First-principles data

formula	space group	system	functional	calculated band gap [eV]	experiment
tetragonal ordered ZnS$_{0.5}$Te$_{0.5}$	P$\bar{4}$m2	-	LAK	1.8	ZnS0.5Te0.5 (alloy): band gap 2.36 eV
InSc2AlO6	R3	-	GW (G0W0@PBE)	5.7	-
monoclinic TiCl$_{4}$	P2/c	-	HSE06	3.6	-
monoclinic CuAgAl$_{2}$Se$_{4}$	Pc	2:2 superlattice	PBE	0.8	-
orthorhombic MnFeCoNi	Pmmn	1:1 superlattice	WC	0.0	-
ZrSeTe	-	sheet, two layers, turned 180°, Se over Te	rSCAN	0.0	-
PbSnF2I2	P4mm	-	SCAN	1.8	-
hexagonal Ni$_{2}$SnBi	P$\bar{6}$m2	1:1 superlattice	LDA	0.0	-
monoclinic HfZrSn$_{2}$O$_{8}$	P2$_{1}$	2:2 superlattice	HSE06@PBE	4.4	-
Pb2HfZrO6	P4mm	2 + 2 superlattice	PBEsol	2.1	-
monoclinic Na$_{2}$Bi$_{2}$S$_{3}$Te	Cm	-	GW (G0W0@PBE)	1.7	-
Tl$_{2}$O	-	2D sheet, 2L, parallel orientation, Tl eclipsing Tl	PBE	0.6	-